{"formula": "Ag24Mg7SnF48", "sg": "P-1, No. 2", "xc": "HSE06 hybrid DFT", "calculated band gap [eV]": 0.00}
{"formula": "praseodymium aluminate", "sg": "R-3c, No. 167", "xc": "HSE06 hybrid DFT", "remark": "4f levels left out", "calculated band gap [eV]": 5.42}
{"formula": "L21 Rh2NiSn", "xc": "r2SCAN meta-GGA", "calculated band gap [eV]": 0.00}
{"formula": "Sb3AsTe6", "sg": "P21/m", "xc": "G0W0 with spin-orbit coupling", "calculated band gap [eV]": 0.28}
{"formula": "Sr2Mg(PO4)2", "sg": "P21/c, No. 14", "xc": "HSE06 hybrid DFT", "calculated band gap [eV]": 6.69}
{"formula": "calcium scandate", "sg": "Cmcm, No. 63", "xc": "HSE06 hybrid DFT", "calculated band gap [eV]": 4.49}
{"formula": "Mn7As10O18Cl8", "sg": "P-1, No. 2", "xc": "r2SCAN+U+rVV10", "calculated band gap [eV]": 2.33}
{"formula": "La5Nb2O12", "sg": "C2/m, No. 12", "xc": "HSE06 hybrid DFT", "calculated band gap [eV]": 1.85}
{"formula": "cadmium pyrovanadate", "sg": "Fd-3m, No. 227", "xc": "HSE06 hybrid DFT", "calculated band gap [eV]": 2.40}
{"formula": "Cu3Sn3S8", "sg": "R-3m, No. 166", "xc": "r2SCAN meta-GGA", "calculated band gap [eV]": 0.00}
{"formula": "Ti3GaN", "sg": "Cmcm", "xc": "r2SCAN meta-GGA", "calculated band gap [eV]": 0.00}
{"formula": "Li4Ba3Sn8", "sg": "C2/m", "xc": "r2SCAN+rVV10", "calculated band gap [eV]": 0.00}